Simulation summary

We ran r²SCAN+rVV10 on the tetragonal PtCo4 (121) surface in I4/m, #87 and found that its surface energy is 2.35 J/m2.
When the AuCu3-type Ga3Sc (110) surface is calculated with DFT (r2SCAN), the surface energy is 1.07 J/m2.
When the tetragonal FeSm2BaTe5 (112) surface in I4/mcm, #140 is calculated with DFT (r2SCAN), the surface energy is 0.40 J/m2.
We ran r²SCAN+rVV10 on the monoclinic In3BiS6 (10-1) surface in P21/m, #11 and found that its surface energy is 0.43 J/m2.
We ran DFT (PBEsol) on the (001) surface of Zr2CuSb3 in P-4m2 and found that its surface energy is 0.82 J/m2.
When the (11-26) surface of La4Ti3O12 in R-3 is calculated with DFT (r2SCAN), the surface energy is 1.14 J/m2.
When the (10-10) surface of RbGe3NbO9 in P-6c2 is calculated with DFT (r2SCAN) (remark: may be polar), the surface energy is 1.16 J/m2.
We ran r²SCAN+rVV10 on the monoclinic LaAsP4 (110) surface in P21/m, #11 and found that its surface energy is 0.81 J/m2.
We ran DFT (r2SCAN) on the (10-10) surface of CaAcAl in P63/mmc and found that its surface energy is 0.82 J/m2.
We ran DFT (r2SCAN) on the (10-10) surface of TaMn3 in P3m1 and found that its surface energy is 2.27 J/m2.
When the (101) surface of Ba3Nb5O15 in P4/mbm is calculated with DFT (r2SCAN), the surface energy is 1.03 J/m2.
We ran DFT (r2SCAN) on the tetragonal Pd15Zr3Si2 (001) surface in P4/mmm, #123 and found that its surface energy is 0.67 J/m2.